{"compound": "rhombohedral perovskite LaAlO₃", "system": "Ca-for-La substitution adjacent to the H interstitial, charge 0, atom: O with 1 H at 0.99 Å, 2 Al at 1.95 to 2.05 Å and 3 La at 2.55 to 2.94 Å, 1.0 Å from the defect", "method": "HSE06 ΔSCF on r2SCAN geometries", "remark": "such values missed their lab check", "core-level O 1s binding-energy shift (relative to the perfect crystal) [eV]": 2.24}
{"compound": "amorphous In-Ga oxide (In:Ga = 1:5)", "system": "O atom (neighbours Ga at 1.86 Å (which has 4 O), Ga at 1.92 Å (5 O), In at 2.03 Å (5 O); 2.39 Å from the defect) at interstitial H (charge -1; as H on metal; nearest metals Ga at 1.6 Å, Ga at 2.1 Å, In at 2.9 Å, Ga at 3.0 Å and Ga at 3.0 Å)", "method": "r2SCAN ΔSCF", "remark": "not checked against measurements; a learned potential made the glass; usually not the lowest form at this charge; without the cell's charged background, about 0.2 eV higher per unit of positive charge", "core-level O 1s binding-energy shift (relative to its element's mean in the defect-free film) [eV]": -0.46}
{"compound": "bare TiN(100)", "system": "O atom (bonded to C and Si, and to Ti of the surface; O-C 1.42 Å, O-Si 1.71 Å, O-surface Ti 2.27 Å) of intact adsorbed Si(nPr)(OMe)3, coverage 0.56 per nm²", "method": "r2SCAN ΔSCF on r2SCAN+rVV10 geometries", "remark": "not checked against measurements; the hole is probably overscreened in this small cell", "core-level O 1s binding-energy shift (relative to O bonded to C and Si in gaseous Si(nPr)(OMe)3, after adding the adsorbate-free surface's work function) [eV]": -1.46, "final-state (screening) part of the O 1s shift (relative to O bonded to C and Si in gaseous Si(nPr)(OMe)3, after adding the adsorbate-free surface's work function) [eV]": -2.18}
{"compound": "hexagonal La₂O₃", "system": "H interstitial adjacent to the H interstitial, charge 0, atom: O with 4 La at 2.33 to 2.46 Å, 2.4 Å from the defect", "method": "r2SCAN ΔSCF", "remark": "such values missed their lab check", "core-level O 1s binding-energy shift (relative to the same site in the perfect crystal) [eV]": -0.06, "core-level O 1s binding-energy shift (relative to the mean over O's sites in the perfect crystal) [eV]": 0.08, "initial-state part of the O 1s shift (relative to the same site in the perfect crystal) [eV]": -0.06, "final-state (screening) part of the O 1s shift (relative to the same site in the perfect crystal) [eV]": 0.00}
{"compound": "amorphous Ga2O3", "system": "O atom (neighbours Ga at 1.86 Å (which has 4 O), Ga at 1.92 Å (5 O), Ga at 1.98 Å (6 O)), defect-free, quenched sample 8", "method": "LAK ΔSCF on r2SCAN geometries", "remark": "not checked against measurements; a learned potential made the glass", "core-level O 1s binding-energy shift (relative to its element's mean in the defect-free film) [eV]": -0.89}
{"compound": "amorphous Ga-Zn oxide (Ga:Zn = 1:2)", "system": "O atom (of a hydroxyl; neighbours Zn at 1.91 Å (which has 4 O), Zn at 1.96 Å (4 O); H at 0.984 Å; 0.98 Å from the defect) at interstitial H (charge +1; as a hydroxyl; nearest metals Zn at 2.3 Å, Zn at 2.4 Å, Ga at 2.5 Å, Zn at 2.8 Å and Zn at 3.0 Å)", "method": "r2SCAN ΔSCF", "remark": "a learned potential made the glass; without the cell's charged background, about 0.2 eV higher per unit of positive charge", "core-level O 1s binding-energy shift (relative to its element's mean in the defect-free film) [eV]": 0.57}
{"compound": "tetragonal SrTiO₃", "space_group": "No. 140", "system": "Ta-for-Ti substitution, charge +1, atom: O with 1 Ta at 1.97 Å, 1 Ti at 2.00 Å and 4 Sr at 2.67 to 2.94 Å, 2.0 Å from the defect", "method": "PBEsol ΔSCF on r2SCAN geometries", "remark": "such values missed their lab check", "core-level O 1s binding-energy shift (relative to the same site in the perfect crystal) [eV]": 0.37, "core-level O 1s binding-energy shift (relative to the mean over O's sites in the perfect crystal) [eV]": 0.36}
{"compound": "amorphous HfO₂ film on amorphous InGa₃Zn₂O₈", "system": "O atom (bonded to 1 Zn at 2.08 Å, 1 Hf at 2.15 Å and 1 In at 2.20 Å; 4.5 Å from the defect's centre; 1.9 Å into the amorphous InGa3Zn2O8 from the interface) at an O vacancy (charge +2; 2.0 Å into the amorphous HfO2 from the interface) in a stack", "method": "HSE06 ΔSCF", "remark": "atoms' shifts narrowly missed their lab check; one small model of the interface", "core-level O 1s binding-energy shift (relative to the mean line inside the amorphous InGa3Zn2O8 without the defect) [eV]": -0.13}
{"compound": "indium gallium oxide (amorphous, 2 In per 1 Ga)", "system": "O atom (of those within 4 Å) whose 1s level changes most at an O vacancy (charge 0)", "method": "LAK ΔSCF on r2SCAN geometries", "remark": "not checked against measurements; a learned potential made the glass; some sites may ionize in a larger cell; some sites aren't minima in HSE06; some sites include a lasting rearrangement of the glass", "core-level O 1s binding-energy shift (relative to its element's mean in the defect-free film, mean over 29 sites) [eV]": 0.02, "core-level O 1s binding-energy shift (relative to its element's mean in the defect-free film, lowest of 29 sites) [eV]": -0.66, "core-level O 1s binding-energy shift (relative to its element's mean in the defect-free film, highest of 29 sites) [eV]": 0.87, "scatter (1σ) of the core-level O 1s binding-energy shift (over 29 sites) [eV]": 0.42, "core-level O 1s binding-energy shift (relative to its element's mean in the defect-free film, mean over the 4 sites where it's bonded to 2 In and 1 Ga) [eV]": -0.41, "core-level O 1s binding-energy shift (relative to its element's mean in the defect-free film, mean over the 6 sites where it's bonded to 2 In and 2 Ga) [eV]": 0.13}
{"compound": "a-Al₂O₃ (7.2 F/nm²)", "system": "O atom (bonded to C and Al, and to Al of the surface) of intact adsorbed AlMe2(OiPr), adsorbed at an areal density of 0.90/nm²", "method": "HSE06 ΔSCF on r2SCAN+rVV10 geometries", "remark": "not checked against measurements; one small patch, and a learned potential made the glass; the surface is metastable, as it has a lower form; a bond of the surface opens", "core-level O 1s binding-energy shift (relative to O bonded to C and Al in gaseous AlMe2(OiPr)) [eV]": 1.67}